- hexagonal BN, (B_{N} + B_{N}) complex, at the measured lattice, charge +1, spin 1/2, about Cs symmetry, nucleus: N with 3 B at 1.40 to 1.42 Å, 2.51 Å from the atom with the most spin: DD-PBE0 on HSE06 geometries ¹⁴N Fermi contact hyperfine constant 2.73 MHz, ¹⁴N anisotropic hyperfine constant b (A∥ = a + 2b) 4.37 MHz, ¹⁴N nuclear quadrupole coupling constant 1.43 MHz, net spin within the atom's Voronoi cell 0.079 electrons
- Ti diffusion along the Σ11 (332)[1-10] symmetric tilt grain boundary in bcc Mo: DFT (PBEsol) (remark: the same calculation in r2SCAN missed its lab check) ΔE_seg (reference: most stable solute site in bulk Mo, negative = segregation favored) 0.10 eV
- tetragonal (P42/nmc) Hf0.5Zr0.5O2 with Pr on 18.8% of the cation sites and compensating vacancies on 4.69% of the O sites, stress-free, one quasi-random Hf13Zr13Pr6O61 cell: DFT-LDA (remark: not checked against measurements; the tetragonal cell is distorted, and is tetragonal only on average; nearer to cubic than to tetragonal) shortest pseudocubic lattice parameter 5.120 Å, intermediate pseudocubic lattice parameter 5.123 Å, largest of the three pseudocubic cell lengths 5.127 Å
- ZnInGaO4 (R3m, No. 160), H_{O} defect, ordered model, O site with 1 Ga and 3 Zn neighbors, q = +1, defect density 1e20 cm⁻³, without phonon-carrier scattering: HSE06 (partly with r2SCAN force constants) + T-matrix and Boltzmann transport (remark: the same calculation in r2SCAN missed its lab check on dopants that give free carriers; the real, disordered material conducts heat much less well) mean inverse phonon lifetime at 1.5 THz from the defect mass difference alone 0.020 ns⁻¹
- reaction Ru(Me-amd)2* → Ru(CH3NC(CH3)NCH2)(Me-amd)* + H* on Al/Ru-terminated RuAl(110), Me-amd: N,N'-dimethylacetamidinate: harmonic transition-state theory on r2SCAN+rVV10//rev-vdW-DF2 (remark: the same calculation in rev-vdW-DF2 missed its lab check on barriers; the slab's lower magnetic state isn't used) decadic logarithm of the forward rate coefficient in s⁻¹ at 200 °C 8.3, decadic logarithm of the forward rate coefficient in s⁻¹ at 300 °C 9.1, decadic logarithm of the forward rate coefficient in s⁻¹ at 400 °C 9.6, 300 °C reverse rate constant per site at unit coverages, log10(k/s⁻¹) 4.5
- H2O2* dissociation to OOH* + H* on CO/Rh(111) with 9.9 CO species/nm², supercell area of 1.01 nm²: r2SCAN+rVV10//rev-vdW-DF2 (remark: the same calculation in rev-vdW-DF2 missed its lab check on clean surfaces' barriers; the slab's lower magnetic state isn't used) reaction barrier measured from the adsorbed reactant 1.02 eV, E_a,app (from the gas-phase reactant) 0.07 eV
- gas-phase abstraction Cu(P(CH3)3)Cp + CH3 → Cu(P(CH2)(CH3)2)Cp + CH4: PW6B95-D3(BJ)//ωB97X-D3(BJ) (remark: the same calculation in ωB97M-V missed its lab check on transition metals' reaction enthalpies) reaction enthalpy ΔH_r (298 K) -25.8 kJ/mol
- a-GaZnO (Ga:Zn = 5:1), O atom (bonded to 3 Ga; 2.89 Å from the defect) at interstitial H (charge -1; as a hydroxyl; nearest metals Ga at 2.4 Å, Ga at 2.6 Å, Zn at 2.6 Å, Ga at 2.7 Å and Zn at 2.9 Å): LAK on r2SCAN geometries (remark: such values missed their lab check; a learned potential made the glass; metals trap two of the electrons; includes a lasting rearrangement of the glass) ¹⁷O quadrupolar coupling constant C_Q 5.40 MHz
- adsorbed Ti monomer on Cu(100) stretched biaxially by 3%: RPBE (remark: not checked against measurements) activation energy for adatom hopping along the easiest direction 0.468 eV, E_a (exchange mechanism, adatom with surface atom) 0.314 eV
- Aurivillius-phase SrBi2Ta2O9 (Cmc21, No. 36), Er_{Ta} defect, chemical potentials referenced to the elemental phases: rev-vdW-DF2 with HSE06 band edges (remark: the guest's 4f shell is frozen; not checked against measurements) defect formation enthalpy with the Fermi energy at midgap 2.00 eV, most stable charge state with the Fermi level at midgap -2 e
- amorphous Ga-Zn oxide (Ga:Zn = 1:5), O atom (neighbours Ga at 1.81 Å (which has 4 O), Zn at 1.87 Å (4 O), Zn at 1.91 Å (4 O); 3.98 Å from the defect) at an O vacancy holding one H (charge +1; as H on metal; the missing O was bonded to 4 Zn; nearest metals Zn at 1.6 Å, Zn at 2.0 Å, Zn at 2.1 Å, Zn at 2.9 Å and Zn at 3.5 Å): r2SCAN meta-GGA (remark: not checked against measurements; a learned potential made the glass; without the cell's charged background, about 0.2 eV higher per unit of positive charge; with the core hole its sign may differ) initial-state contribution to the O 1s binding energy shift from the average over O atoms in the defect-free film -0.34 eV, O 1s binding energy shift without final-state effects, relative to the same atom in the absence of the defect -0.41 eV
- o-HfO2 (Pca21, No. 29), Lu_{Hf} defect, charge 0, spin 1/2, about C1 symmetry, nucleus: O with 3 Hf at 2.12 to 2.24 Å and 1 O at 2.34 Å, with the most spin: PBEsol on HSE06 geometries (remark: a lower, rearranged state exists; the defect's images may have set the spin's place; the electron may be partly the host's own) isotropic hyperfine interaction with the oxygen-17 nucleus -27.9 MHz, A_dip(¹⁷O) (A∥ = A_iso + 2A_dip) -61.8 MHz, nuclear quadrupole coupling constant of ¹⁷O -5.36 MHz, net spin within the atom's Voronoi cell 0.401 electrons
- a-InGaZnO (In:Ga:Zn = 1:4:1), O atom (bonded to 1 Ga and 2 Zn; 3.26 Å from the defect) at interstitial H (charge -1; as H on metal; nearest metals Ga at 1.7 Å, Zn at 1.8 Å, Ga at 2.8 Å, Ga at 3.0 Å and Ga at 3.1 Å): r2SCAN meta-GGA (remark: such values missed their lab check; a learned potential made the glass; usually not the lowest form at this charge) ¹⁷O quadrupolar coupling constant C_Q 4.58 MHz, asymmetry η_Q of the quadrupole coupling tensor 0.40
- NbC (Fm-3m), Ag migration by the vacancy mechanism, on C's site, paired with a vacancy of C: RPBE on r2SCAN geometries (remark: not checked against measurements; the ideal crystal is unstable in this method) E_b(solute–vacancy), with E_b > 0 for attraction 0.02 eV
- bixbyite In2O3, (O_{i} + Ti_{In}) complex, charge +2, spin 1/2, on the In site with 6 O at a mean 2.19 Å, about C1 symmetry, nucleus: In with 6 O at 2.10 to 2.31 Å, 4.52 Å from the atom with the most spin: DD-PBE0 on HSE06 geometries (remark: the isotropic part lacks core polarization) isotropic part of the ¹¹⁵In hyperfine interaction -11.1 MHz, anisotropic ¹¹⁵In hyperfine interaction constant b (A∥ = a + 2b) -0.12 MHz
- hydroxylated α-Al2O3(0001), with 5.1 terminal OH and 5.1 bridging OH per nm², reaction O-H* + MgCp2 → O-Mg(C5H5)* + CpH (first ligand exchange), 1.37 nm² cell: transition-state theory on HSE06-D3(BJ)//r2SCAN+rVV10 (remark: r2SCAN+rVV10 missed its lab check on barriers; other bonds change too) common logarithm of the rate coefficient in s⁻¹ for reaction from the adsorbed state at T = 100 °C 4.5, common logarithm of the rate coefficient in s⁻¹ for reaction from the adsorbed state at T = 200 °C 6.2, common logarithm of the rate coefficient in s⁻¹ for reaction from the adsorbed state at T = 300 °C 7.3, common logarithm of the rate coefficient in s⁻¹ for reaction from the adsorbed state at T = 400 °C 8.0